{"formula": "bare (111)-oriented platinum surface", "case": "Si atom (in ClH2Si; bonded to 2 H and Cl, and to Pt of the surface) of the adsorbed product of the step SiH2Cl2 → SiH2Cl* + Cl*, at a coverage of 0.94/nm²", "xc": "RPBE ΔSCF on r2SCAN+rVV10 geometries", "remark": "not checked against measurements; the program warned about the relaxation's electronic state; the product may have lower forms", "work-function-corrected Si 2p3/2 BE shift (adsorbate-free surface Φ added) relative to Si coordinated by 2 H and 2 Cl in gas-phase SiH2Cl2 [eV]": -2.98}